Simulation summary

1. Pb4Se2STe [Cmmm]: DFT-HSE06 calculated smallest direct gap 0.742 eV
2. monoclinic LaAcK2Se4 [P2/m], lattice parameters set to K2AcLaS4 values: DFT-PBEsol static permittivity 11.3
3. monoclinic ordered GeSe0.75S0.25 [Cm]: BEEF-vdW energy of formation -0.21 eV/atom
4. monoclinic Ti4PAsBiSb [P2/m], (001) plane strained biaxially by +1.5%: DFT-HSE06 volume 19.1 Å³/atom
5. tetragonal Ge3Si2C [I-4m2]: GFN1-xTB (tight binding) lowest optical phonon at the zone centre (negative if imaginary) 63.22 cm⁻¹
6. cubic GaIrBe4 [F-43m]: PET-OMAD-S (machine-learned potential) volume 9.5 Å³/atom
7. orthorhombic AlLi2BaS4 [I222]: PET-OMAD-S (machine-learned potential) lowest optical phonon at the zone centre (negative if imaginary) 89.85 cm⁻¹
8. tetragonal PtCaGeSi2 [I4mm]: DFT-PBEsol elastic constant C33 173.4 GPa, elastic constant C44 44.61 GPa, Drude plasma energy (mean over directions) 4.437 eV, Drude plasma energy (in the basal plane) 4.674 eV, Drude plasma energy (along c) 3.920 eV, resistivity times mean free path, ρλ (mean over directions) 18.60 10⁻¹⁶ Ω m²
9. tetragonal ordered BaZr0.5Ti0.5N2 [P4mm]: DFT-PBEsol hole mass (harmonic mean over directions) 0.458 m_e, shear modulus (Hill average) 44.70 GPa, Young's modulus (Hill average) 118.1 GPa, elastic constant C11 178.0 GPa, elastic constant C12 122.7 GPa
10. Au5Pd [P4/mmm]: DFT-r2SCAN volume 17.1 Å³/atom
11. trigonal Sr2PI [P-3m1]: DFT-r2SCAN volume 35.4 Å³/atom
12. monoclinic NbW [P21/m]: DFT-r2SCAN phonon-limited resistivity at 300 K 6.2 μΩ cm
13. rhombohedral Pb2Ge3 [R3m]: DFT (LDA) density of states within about 0.2 eV of the Fermi level 0.173 states/eV per atom
14. Mn4Al3GaGe4 [I4mm]: DFT-PBEsol bulk modulus 137 GPa
15. rhombohedral ZrTi2WC4 [R3m]: MACE-MPA-0 (machine-learned potential) volume 10.9 Å³/atom
16. triclinic PtO2F2 [P-1]: r2SCAN+rVV10 (remark: without LO-TO splitting) top optical phonon 1035 cm-1
17. cubic Mo5V3 [Im-3m]: DFT-r2SCAN electron-phonon coupling constant λ 0.268, electrons' mean free path at 300 K 14.85 nm
18. TaMoAs2 [Imm2], +2% biaxial strain in the (100) plane: PET-OMAD-S (machine-learned potential) volume 16.8 Å³/atom
19. cubic RuNbP [F-43m]: DFT-HSE06 calculated band gap 0.97 eV
20. orthorhombic ordered Zn0.5Hg0.5S0.25Se0.5Te0.25 [Pmm2]: Stillinger-Weber (force field) shear modulus (Hill average) 24.59 GPa, Young's modulus (Hill average) 65.38 GPa, highest zone-centre vibration of the computed cell 411.9 cm⁻¹, energy of mixing from Hg4SSe2Te and Zn4SSe2Te in the Pmm2 structure 16.35 meV/atom, Poisson's ratio (Hill average) 0.330, longitudinal speed of sound in a polycrystal 3.769 km/s
21. monoclinic Li3NaCs2F6 [C2]: DFT-r2SCAN highest zone-centre vibration of the computed cell 531.8 cm⁻¹
22. monoclinic Sr3Ba3As2PBr3 [Cm]: DFT-r2SCAN (remark: doubtful) hole mass (harmonic mean over directions) 2.363 m_e
23. monoclinic NiV [P2/m]: r2SCAN+rVV10 (remark: doubtful: the cells may differ in a second way, such as a distortion that only some of them made, so their differences needn't come from the stated change) density of states within about 0.4 eV of the Fermi level 0.973 states/eV per atom
24. trigonal Ir2MoSi2 [P-3m1]: DFT (LDA) volume 14.3 Å³/atom